DFT results

ThCrSi (P4/nmm) was studied in PBE, where its heat of formation equals -0.4 eV atom⁻¹.